Simulation summary

crystal  symmetry  theory  λ
Y2ReOs3  P63/mmc  linear response in PBEsol  1.19